At the HSE06 level, GaNb2Ta (space group P4/mmm) shows a V/N of 17.1 Å^3/atom.

At the PBEsol level, Se8Sn2WZr (space group C2/m) shows a vt (polycrystal) of 1.611 km s⁻¹ and a Debye temperature from elastic constants of 181.5 K.